| compound | case | theory | remark | result |
|---|---|---|---|---|
| Hf(NMe2)4 adsorbed on fluorinated wurtzite ZnO(10-10), with 11.9 F per nm² | molecularly adsorbed at 0.50 per nm² | rev-vdW-DF2//r²SCAN+rVV10 | not checked against measurements; the surface is metastable, as it has a lower form; a bond of the surface opens | energy of adsorption, negative when adsorption is favorable -2.50 eV |
| wurtzite GaN with B on 8.33% of the cation sites | (0001) film at +3% biaxial strain, one quasi-random Ga44B4N48 cell, uniform polarization reversal through the layered hexagonal structure | DFT (LDA) | - | spontaneous polarisation along c, taken as half the switched charge 129.8 μC cm⁻² |